DFT results

Q: What does transition-state theory on rev-vdW-DF2//r2SCAN+rVV10 (no better than guessing on published processes) give for the initial uptake of trichloro(cyclopentadienyl)hafnium after the inhibitor bis(dimethylamino)dimethylsilane (100 Pa; a full layer wherever it stays) on bare W(110) versus amorphous SiO2 with 4.1 OH per nm² (precursor at 10 Pa) (remark: this method missed its lab check on sticking probabilities; first steps on ideal surfaces, not a film's selectivity; one patch of a glass that a learned potential made; the limits are for a further step that takes 1 s or no time; the slab has a lower form; this approach missed its lab check on selectivity; uptake on SiO2 may be too high; uptake on W(110) may be too high)?
A: The lower limit of log10 of the uptake rate on W(110) over that on SiO2 (150 °C) is -6.1, the lower limit of log10 of the uptake rate on W(110) over that on SiO2 (250 °C) is -4.8, the upper limit of log10 of the uptake rate on W(110) over that on SiO2 (150 °C) is -4.8 and the upper limit of log10 of the uptake rate on W(110) over that on SiO2 (250 °C) is -3.7.

Q: What does B3LYP-D4/C-PCM with 12 explicit outer waters give for the aqueous [Sr(SO4)(H2O)7] complex (capped square antiprismatic, singlet, ligand bound by 2 sulfuryl O; ligand, in any protonation state: sulfate)?
A: The mean bond length from Sr to the ligand's sulfuryl O is 2.681 Å, the mean bond length from Sr to water is 2.711 Å, the number of hydrogen bonds donated to the outer waters is 8 and the number of hydrogen bonds accepted from the outer waters is 10.

Task: estimate the r2SCAN+rVV10 result for a slab model of the tetragonal HfO2 (110) surface (P42/nmc, free-standing, 12 cation layers) (indexed on a 3.6 × 3.6 × 5.2 Å cell, bare) (remark: this method missed its lab check; it may have no barrier to the lower form; only metastable).
Answer: change from the bulk in the spacing between cation layers 1 and 2 (counted from the surface, mean of both faces) 7.8 %, change from the bulk in the spacing between cation layers 2 and 3 (counted from the surface, mean of both faces) 1.5 %, change from the bulk in the spacing between cation layers 3 and 4 (counted from the surface, mean of both faces) 1.1 %, change from the bulk in the spacing between cation layers 4 and 5 (counted from the surface, mean of both faces) 0.5 %, change from the bulk in the spacing between cation layers 5 and 6 (counted from the surface, mean of both faces) 0.2 % and change from the bulk in the spacing between cation layers 6 and 7 (counted from the surface, mean of both faces) 0.1 %

Q: What does HISS give for an O vacancy filled by one H in amorphous In-Ga-Zn oxide, In:Ga:Zn atomic ratio 4:1:1 (remark: a learned potential made the glass; not checked against measurements)?
A: The standard deviation over sites of the reaction energy per H of filling the vacancy from H2 gas (charge 0 when empty and +1 when filled, Fermi level at the conduction band minimum) is 0.22 eV and the standard deviation over sites of the reaction energy per H of filling the vacancy from H2 gas (charge +2 when empty and +1 when filled, Fermi level at the conduction band minimum) is 0.51 eV.